1. InZnPS [No. 160]: PET-MAD-S 1.6 (machine-learned potential) (remark: without LO-TO splitting) highest Γ-point phonon frequency 347 cm⁻¹
2. RbCrVCl6 [P312]: MACE-MPA-0 (machine-learned potential) (remark: without LO-TO splitting) highest Γ-point phonon frequency 288 cm⁻¹
3. Ca4Sr2Ba [No. 156]: PET-MAD-S 1.6 (machine-learned potential) (remark: without LO-TO splitting) highest Γ-point phonon frequency 142 cm⁻¹
4. Pd2PtSn2 [Cmc21]: DFT (PBEsol) (remark: without LO-TO splitting) highest Γ-point phonon frequency 197 cm⁻¹
5. Zn2CuPd6 [No. 69]: DFT (PBEsol) (remark: without LO-TO splitting) highest Γ-point phonon frequency 224 cm⁻¹
6. TiHfGe [No. 189]: DFT (PBEsol) (remark: without LO-TO splitting) highest Γ-point phonon frequency 320 cm⁻¹
7. CdCu2SiSe3Te [No. 8]: DFT (PBEsol) (remark: without LO-TO splitting) highest Γ-point phonon frequency 390 cm⁻¹
8. ZnRu5Nb4 [No. 123]: DFT (PBEsol) (remark: without LO-TO splitting) highest Γ-point phonon frequency 241 cm⁻¹